| crystal | case | theory | remark | Fermi level above the amorphous Al$_2$O$_3$ VBM at which charge states +1 and 0 have equal formation energy [eV] |
|---|---|---|---|---|
| an O vacancy with added 2 H near the interface of amorphous Al2O3 on amorphous SiO2 | 2.6 Å into the amorphous Al2O3 from interface 1 | TASK | one site in one model; a metastable level in HSE06; the passivant doesn't stay bonded at the defect; the same calculation in HSE06 missed its lab check | 1.08 |